Computed values

HSE06 predicts that S_Si–Te_Si in Si-I (charge +1, spin 1/2, about Cs symmetry, nucleus: Te with 3 Si at 2.56 to 2.57 Å, part of the defect, 4.04 Å from the atom with the most spin) (remark: probably depends on the cell's size; sensitive to the k-mesh; the isotropic part lacks core polarization; in a test radical the isotropic part was over 25% off the all-electron value) has a ¹²⁵Te isotropic hyperfine coupling constant A_iso of -728 MHz and an anisotropic ¹²⁵Te hyperfine constant b (A∥ = a + 2b) of -6.73 MHz. HSE06 predicts that the point defect Te_O in monoclinic ZrO₂ (charge -1, spin 1/2, on the O site with 3 Zr at a mean 2.09 Å, about C1 symmetry, nucleus: Te with 4 Zr at 2.60 to 2.93 Å and 5 O at 2.71 to 2.99 Å, part of the defect, 2.6 Å from the atom with the most spin) (remark: the isotropic part lacks core polarization; in a test radical the isotropic part was over 25% off the all-electron value) has a ¹²⁵Te isotropic hyperfine coupling constant A_iso of 83.2 MHz and an anisotropic ¹²⁵Te hyperfine constant b (A∥ = a + 2b) of 4.68 MHz.